compound & space group & system & functional & remark & hole effective mass m$_h$* harmonically averaged over directions [mₑ] \\
\hline
C$_{14}$H$_{14}$Cl$_2$N$_2$O$_4$Pt & #15 & at 6 gigapascals & HSE06+D3 & doubtful & 2.679 \\